Computed values

- CrMoN2 (Pmm2), -0.5% (001) biaxial strain: GGA-PBEsol maximum first-shell N–neighbour separation r_max 2.112 angstrom, strain component in the direction normal to (001) 0.308 %
- ordered Hf1.5Zr1.5AlN (Amm2), +2.4% (100) biaxial strain: GGA-PBEsol maximum first-shell N–neighbour separation r_max 2.295 angstrom, strain component in the direction normal to (100) -1.608 %
- ordered In0.25Ga0.25Al0.5N (Pm), +0.75% (010) biaxial strain: GGA-PBEsol maximum first-shell N–neighbour separation r_max 2.164 angstrom, strain component in the direction normal to (010) -0.502 %
- Mg7SiN6 (Ibam): GGA-PBE maximum first-shell N–neighbour separation r_max 2.234 angstrom
- Sc2InAlN4 (Cm), at 10 GPa: GGA-PBE maximum first-shell N–neighbour separation r_max 2.322 angstrom, volumetric strain -4.582 %
- Ta8CN7 (Pm), +3% [100] uniaxial strain: r²SCAN maximum first-shell N–neighbour separation r_max 2.152 angstrom, strain averaged over the two transverse directions -0.976 %
- HfSnGeSi3N8 (Pm), under 6 GPa: GGA-PBE maximum first-shell N–neighbour separation r_max 2.065 angstrom, volumetric strain -4.299 %
- BN (Fmm2), +3% biaxial strain in the (010) plane: rev-vdW-DF2 maximum first-shell N–neighbour separation r_max 1.494 angstrom, strain component in the direction normal to (010) 0.151 %
- MnSnN2 (C2/m), +1.6% (010) biaxial strain: GGA-PBE maximum first-shell N–neighbour separation r_max 2.343 angstrom, strain component in the direction normal to (010) -0.919 %
- ordered Ta0.5Nb0.5N (Pmm2), under 6 GPa: GGA-PBEsol maximum first-shell N–neighbour separation r_max 2.220 angstrom, volumetric strain -1.647 %
- SiGe2N4 (P21/m), +1.5% biaxial strain in the (001) plane: r²SCAN maximum first-shell N–neighbour separation r_max 1.863 angstrom, strain component in the direction normal to (001) -1.133 %
- orthorhombic ZnGeN2, +1.2% (010) biaxial strain: GGA-PBE maximum first-shell N–neighbour separation r_max 2.086 angstrom, strain component in the direction normal to (010) -0.748 %
- InGaAlN3 (Imm2), +2.4% (001) biaxial strain: GGA-PBEsol maximum first-shell N–neighbour separation r_max 2.145 angstrom, strain component in the direction normal to (001) -2.995 %
- HfNb3N4 (Pmm2), -1.5% biaxial strain in the (010) plane: GGA-PBEsol maximum first-shell N–neighbour separation r_max 2.214 angstrom, strain component in the direction normal to (010) 0.850 %
- SbGaNP (Pm), +1.5% [001] uniaxial strain: GGA-PBEsol maximum first-shell N–neighbour separation r_max 2.305 angstrom, strain averaged over the two transverse directions -0.426 %
- Y3In5N8 (Cmm2), +2.4% (001) biaxial strain: LDA maximum first-shell N–neighbour separation r_max 2.478 angstrom, strain component in the direction normal to (001) -1.371 %
- NbVN2 (Pmm2), -0.8% (001) biaxial strain: GGA-PBE maximum first-shell N–neighbour separation r_max 2.189 angstrom, strain component in the direction normal to (001) 0.428 %
- Ta3N5 (Cmcm), +0.8% biaxial strain in the (001) plane: GGA-PBE maximum first-shell N–neighbour separation r_max 2.286 angstrom, strain component in the direction normal to (001) -0.589 %
- GaAlN2 (Pmn21), +1.5% biaxial strain in the (100) plane: GGA-PBEsol maximum first-shell N–neighbour separation r_max 1.974 angstrom, strain component in the direction normal to (100) -0.872 %
- YScIn2N4 (Cm), -1% biaxial strain in the (100) plane: r²SCAN maximum first-shell N–neighbour separation r_max 2.392 angstrom, strain component in the direction normal to (100) 0.519 %
- Sc6InN7 (Immm): LDA maximum first-shell N–neighbour separation r_max 2.300 angstrom
- GaB3N2P2 (Amm2), under 3 GPa: GGA-PBEsol maximum first-shell N–neighbour separation r_max 1.872 angstrom, volumetric strain -1.720 %
- AlB3N3P (Pmm2), at 1.5 GPa: PBE+D3(BJ) maximum first-shell N–neighbour separation r_max 1.563 angstrom, volumetric strain -4.152 %
- HfWMo2N4 (P2/m), at 6 GPa: GGA-PBE maximum first-shell N–neighbour separation r_max 2.231 angstrom, volumetric strain -1.772 %
- AlB3N4 (Imm2), at 4 GPa: PBE+D3(BJ) maximum first-shell N–neighbour separation r_max 1.562 angstrom, volumetric strain -9.030 %
- ordered In1.5Al0.5NSb (Cmm2): r²SCAN maximum first-shell N–neighbour separation r_max 1.855 angstrom
- Hf3ZrC2N2 (Pm), +0.5% uniaxial strain along [001]: GGA-PBEsol maximum first-shell N–neighbour separation r_max 2.319 angstrom, strain averaged over the two transverse directions -0.110 %
- ordered Ta0.4Nb0.6N (C2/m), under 8 GPa: r²SCAN maximum first-shell N–neighbour separation r_max 2.320 angstrom, volumetric strain -2.338 %
- InGa5N6 (Cm), +2% [001] uniaxial strain: r²SCAN maximum first-shell N–neighbour separation r_max 2.161 angstrom, strain averaged over the two transverse directions -0.397 %
- CrWN2 (Pmm2), +1% [010] uniaxial strain: GGA-PBEsol maximum first-shell N–neighbour separation r_max 2.135 angstrom, strain averaged over the two transverse directions -0.199 %
- Hf2Ti3Mo3N8 (Pm), +1.5% [001] uniaxial strain: GGA-PBE maximum first-shell N–neighbour separation r_max 2.642 angstrom, strain averaged over the two transverse directions -0.307 %
- Al3PN2 (Cmc21), -1.5% [001] uniaxial strain: GGA-PBE maximum first-shell N–neighbour separation r_max 1.954 angstrom, strain averaged over the two transverse directions 0.327 %